Calculated properties

With DFT-r2SCAN, we obtain for Ag1 Au3 In1 Pd5 (space group P4/mmm, no. 123) a net moment of 0.0 μB per atom.
Calculations on Al2 Rh1 Zn1 (space group Cmme, no. 67) with DFT-r2SCAN yield an energy of formation of -0.6 eV per atom.
With DFT-r2SCAN, we obtain for Ca1 O1 Sc2 (space group P4/nmm, no. 129) (remark: the magnetic order is undecided) a largest atomic moment of 0.24 μB, a magnetisation of 0.07 T, a size of the spin polarisation at Fermi level of 15 % and a lead of parallel spins over the best other order of 1 meV per magnetic atom.
With DFT-r2SCAN, we obtain for manganese mononitride (space group I4/mmm, no. 139) a calculated band gap of 0.0 eV.